DFT results

MgZr2Au3, (101) film, approximately 12 Å in thickness, {301}-oriented in the parent tetragonal frame, silver in place of the outermost gold / HSE06 / electronic density of states near the Fermi level (within about 0.2 eV) 0.592 states/eV per atom
YTiNbIr2 (No. 119) / PBEsol / electronic density of states near the Fermi level (within about 0.2 eV) 0.670 states/eV per atom / VRH shear modulus G 50.54 GPa / Young's modulus (Voigt–Reuss–Hill average) 137.9 GPa / single-crystal elastic constant C11 239.6 GPa / single-crystal elastic constant C12 124.9 GPa / single-crystal elastic constant C13 138.9 GPa